Simulation summary

- silicon carbide (P6_3mc), As substituting for Si at the (0001) stacking fault, (4,1) in Zhdanov notation,, 4H polytype, Zhdanov numbers counted towards the Si face, charge +1, relative to its cubic site in the bulk on the polar fault's lower-energy side: PBEsol on rescaled r2SCAN geometries (VASP) (remark: not checked against measurements; uncertain by about 0.005 eV from the potential step across the fault) site energy at 0.3 Å from the fault center toward the cation face (cubic stacking) 0.088 eV, relative defect energy ΔE at a cubic (k) site 2.2 Å from the fault mid-plane towards the anion-polar face 0.022 eV, relative defect energy ΔE at a cubic (k) site 4.7 Å from the fault mid-plane towards the anion-polar face -0.004 eV
- aqueous Si–N bond cleavage by OH⁻ at a SiF-NH corner site of the Si4(NH)6 cage model of silicon nitride (other corners H-terminated), 3 further explicit waters, etchant at 1 mol/L, associative path: ωB97M-V/SMD//B3LYP-D4 (remark: this method missed its lab check; the change with temperature is unreliable; ωB97M-V's Si-N barriers are far below those from measured etch rates) Gibbs free energy barrier at 80 °C (largest rise from the reactants or any preceding minimum) 62.6 kJ/mol, log10(k_Eyring/s⁻¹) per bond at 80 °C with 1 mol/L etchant 3.6
- the reaction CH3C(CH2)OH* → CH3C(CH)OH* + H* on Ni/Si-terminated NiSi(111): harmonic transition-state theory on r2SCAN+rVV10//rev-vdW-DF2 (remark: the same calculation in rev-vdW-DF2 missed its lab check on barriers) log10 k_fwd (s⁻¹) at 200 °C -1.2, log10 k_fwd (s⁻¹) at 300 °C 1.6, log10 k_fwd (s⁻¹) at 400 °C 3.6, base-10 logarithm of the per-site reverse rate constant in s⁻¹ at 300 °C and unit coverages 0.0, log₁₀ of the surface reaction probability per collision from the gas phase at 300 °C -0.1
- gas-phase dissociative ionization e⁻ + Ir(acac)(CO) → Ir(acac) + CO⁺ + 2 e⁻, acac: acetylacetonato: ωB97M-V//ωB97X-D3(BJ) (remark: not checked against measurements) thermodynamic threshold (T = 0 K) 17.11 eV
- Au(111) with 5.2×10¹⁴ Cl/cm² on its terrace, etch step *AuCl2 + *Cl → AuCl3(g) (the Au is an adatom, and takes Cl from the terrace), 1.16 nm² cell: r2SCAN+rVV10 (remark: not checked against measurements) energy change of reaction through to fully separated products 3.59 eV, ΔE_rxn before desorption of the products 0.73 eV, product desorption energy 2.86 eV
- gaseous HfMeCl2, name: dichloro(methyl)hafnium: binary-encounter-Bethe (BEB) theory on Hartree-Fock orbitals with an ωB97M-V threshold (remark: not checked against measurements; Hartree-Fock's electronic state may differ from DFT's) electron-impact total ionization cross section (TICS) at 8 eV 0.0500 Å², electron-impact total ionization cross section (TICS) at 10 eV 0.341 Å², electron-impact total ionization cross section (TICS) at 12 eV 0.667 Å², electron-impact total ionization cross section (TICS) at 15 eV 2.12 Å², electron-impact total ionization cross section (TICS) at 20 eV 5.58 Å², electron-impact total ionization cross section (TICS) at 30 eV 9.78 Å²
- amorphous InGaZnO4, O atom (bonded to 1 In, 1 Ga and 1 Zn; 3.02 Å from the defect) at interstitial H (charge +1; as a hydroxyl; nearest metals Ga at 2.5 Å, In at 2.6 Å, In at 2.8 Å, Zn at 2.8 Å and Ga at 2.8 Å): r2SCAN (remark: such values missed their lab check; a learned potential made the glass) C_Q(¹⁷O) 4.33 MHz, EFG asymmetry parameter η 0.10
- CCCCC adsorbed on the Al/Sc termination of Al3Sc(111): optB88-vdW//rev-vdW-DF2 (remark: the same calculation in rev-vdW-DF2 missed its lab check) reaction energy of formation from gaseous CH4 and gaseous H2 8.21 eV
- substitutional Ti on one Si site 2.7 Å below the Si-terminated IrSi(011) surface, axes b < a < c: RPBE on rescaled rev-vdW-DF2 geometries (remark: the same calculation in rev-vdW-DF2 missed its lab check on pure metals) substitution energy of Ti for Si relative to bulk Ti and bulk Si -0.14 eV
- the aqueous cleavage of the Sc-O bond of ScF2(H2O)-OSc(OH)2(H2O) (a cluster model of Sc2O3) by OH⁻, 3 further explicit waters, etchant at 1 mol/L, hydrolysis: LC-ωPBE-D3(BJ)/SMD//B3LYP-D4 (remark: this method missed its lab check; the change with temperature is unreliable; the metal has fewer neighbors than in many solids, so may react far more easily than its film; the metal may hold too few waters; ωB97M-V's barriers on metals are below measured ones; forms with a further bridge, which can be much lower, were left out) log10(k_Eyring/s⁻¹) per bond at 80 °C with 1 mol/L etchant 5.0
- slab model of the tetragonal HfO2 (101) surface (P42/nmc, free-standing, 3 cation layers), indexed on a 3.6 × 3.6 × 5.2 Å cell, with 4 H2O taken up on each face per 45 Å² cell: PBEsol on r2SCAN+rVV10 geometries (remark: the same calculation in r2SCAN+rVV10 missed its lab check; it may have no barrier to the lower form; only metastable) surface energy σ (mean of both faces, relative to the crystal and free H2O at 0 K) -0.35 J m-2, [E(slab + n H2O) − E(bare slab) − n E(H2O)]/n -1.103 eV
- bare Rh(111), F atom (bonded to 3 Rh of the surface; one of 2 alike) of reacted F2 (split into 2 × F (on Rh)), coverage 1.01 per nm²: PBEsol ΔSCF on r2SCAN+rVV10 geometries (remark: not checked against measurements; other products may be lower) F 1s BE shift vs. F bound to F in F2(g), with the adsorbate-free surface's work function added -8.70 eV
- amorphous InGaO_x (In/Ga = 1/1), In atom (bonded to 6 O; 2.50 Å from the defect) at interstitial H (charge -1; as a hydroxyl; nearest metals In at 2.4 Å, In at 2.5 Å, Ga at 2.8 Å, In at 2.9 Å and In at 3.0 Å): LAK on r2SCAN geometries (remark: such values missed their lab check, which had only other elements; a learned potential made the glass; it may ionize in a larger cell; metals trap two of the electrons, and in HSE06 such forms are almost never as stable as charge +1; includes a lasting rearrangement of the glass) C_Q(¹¹⁵In) -115 MHz
- gaseous GeH3(NHtBu), name: (tert-butylamino)germane: ωB97X-D3(BJ) θ_max(H–Ge–N) 114 deg
- H2O2 + InCl2(AsH2)(H2O) → H2O + InCl2(OAsH2)(H2O) (in water), undissociated molecules at 1 mol/L in pure water, no explicit solvent: r2SCAN-D4/SMD//B3LYP-D4 (remark: checked against only a few measurements) reaction Gibbs energy Δ_rG at 25 °C -247.5 kJ/mol
- Si-terminated NiSi2(111) with one Ni atom 3.8 Å below the surface replaced by Rh: rev-vdW-DF2 Rh height above the topmost atoms of the clean surface -3.79 Å, displacement Δr of Rh from its nominal lattice site 0.02 Å, distance between Rh and the closest Si atom 2.41 Å, Bader effective charge of Rh -1.53 e, maximum host-atom displacement Δr_max 0.11 Å
- hydrogenated amorphous SiCN with 21 atomic percent hydrogen (simulated as Si46N32C26H28), reaction Si-N + HF → Si-F + H-N of one molecule with one Si-N bond, at one 1.73 Å bond picked as typical, with the attacked Si bonded to 2 N and 2 C, and the leaving N to 3 Si at angles of 121° and 122° to the bond: r2SCAN+rVV10 (remark: the glass is a bond-switching model; this glass's gap and easiest reactions may be those of defects; the attacked bond doesn't fully break) theoretical band gap E_g of the simulation cell (Γ point, product) 3.19 eV
- C40 TaSi2(0001) / 7 atomic planes of Ta-terminated rock-salt TaN(111) / C40 TaSi2(0001) junction, listed from the bottom up, matched at 3:7:3 surface cells, strained by up to 0.4%, each crystal's close-packed rows turned from the last one's by 17° then 17°: RPBE (remark: the same calculation in r2SCAN missed its lab check; an idealized interface) work of adhesion of the top TaSi2 on TaN 4.21 J m-2
- amorphous Al2O3 with 7.2 F per nm², Cl atom (bonded to Si) of intact adsorbed SiH2Cl2, coverage 0.90 per nm²: HSE06 ΔSCF on r2SCAN+rVV10 geometries (remark: not checked against measurements; one small patch, and a learned potential made the glass; the surface is metastable, as it has a lower form) Cl 2p3/2 core-electron binding energy shift (ΔCEBE) relative to Cl bound to Si in an isolated SiH2Cl2 molecule 0.14 eV
- reaction Ir(acac)3(g) + 9 (CH3)2NNH2(g) → Ir(s) + 9 CH3NCH2(g) + 9 HCN(g) + 6 CO(g) + 39/2 H2(g), acac: acetylacetonate: r2SCAN+rVV10//rev-vdW-DF2 (remark: this method missed its lab check, putting depositions too far uphill) reaction energy (electronic) 29.02 eV, Δ_rG at 200 °C, p_i = 1 bar for every gas -0.04 eV, Δ_rG at 300 °C, p_i = 1 bar for every gas -4.89 eV, Δ_rG at 400 °C, p_i = 1 bar for every gas -9.79 eV
- amorphous AlF3, top Al atom (originally bonded to 5 F) carrying 1 H (the surface has 1 F fewer), 1.39 nm² cell: r2SCAN+rVV10 (remark: one site of one small amorphous model) Bader partial charge on the aluminum atom 2.55 e, Δz(Al), outward positive 0.05 Å, length of the shortest bond between Al and a surface atom 1.81 Å, CN of Al to the surface (remaining bonds, excluding ligands) 4
- Si(111) surface with each topmost Si atom bonded to one H atom, etch step (*Si)Si(OH)3 + H2O(g) + NH3(g) → *SiH + NH3(g) + Si(OH)4(g) (H2O breaking the last Si-Si back bond, with NH3 as the proton's relay; once the site has reacted with 2 H2O), 1.15 nm² cell: rev-vdW-DF2//r2SCAN+rVV10 (remark: r2SCAN+rVV10 missed its lab check on barriers; a higher saddle may lie on the way; may include the relief of strain in an etched pit) ΔE‡_rev (adsorbed products → TS) 1.60 eV
- reaction Ti(CH3NCH2)(N(CH3)2)3* → Ti(N(CH3)2)3* + CH3NCH2* on Al-terminated γ-TiAl(110): harmonic transition-state theory on r2SCAN+rVV10//rev-vdW-DF2 (remark: the same calculation in rev-vdW-DF2 missed its lab check on barriers; the energy of spin polarization is rev-vdW-DF2's; a lower path, on which other bonds change too, may exist; the slab's lower magnetic state isn't used) log10 k_fwd (s⁻¹) at 200 °C 5.9, log10 k_fwd (s⁻¹) at 300 °C 7.3, log10 k_fwd (s⁻¹) at 400 °C 8.3, base-10 logarithm of the per-site reverse rate constant in s⁻¹ at 300 °C and unit coverages -0.9
- rutile TiO2 with 2 Sc for Ti and 1 O vacancy in 8 formula units, lowest arrangement found, (110) film at -2% biaxial strain, space group Imm2, the ideal rutile cell's axes a ≤ b, single domain at 0 K and fixed strain: PBEsol (remark: the same calculation in r2SCAN+rVV10 missed its lab check; for one orientation of the dopants; r2SCAN+rVV10 missed a lab check of how strain shifts anatase's soft mode; undoped rutile TiO2 comes out much too soft) P_ind normal to the film (E = 1 MV/cm, softer sense) 1.49 μC/cm2, dielectric energy storage density under 1 MV/cm perpendicular to the film for the softer field sign 0.74 J/cm³